When ordered MnSe₀.₇₅Te₀.₂₅ in Pmm2, orthorhombic (ε_[100] = -3.6%, uniaxial) is calculated with GGA-PBE, the average volume per atom is 20 Å³/atom.

When AlGa₂In₃N₆ in P31m, trigonal is calculated with GFN1-xTB (tight binding), the average volume per atom is 15 Å³/atom.